First-principles data

SCAN predicts that Zr2TiPdSi4 (space group Pm) has a N(E) within ~0.2 eV of E_F of 0.373 states/eV per atom.
r²SCAN predicts that C15 ZrW2 has a N(E) within ~0.2 eV of E_F of 0.422 states/eV per atom.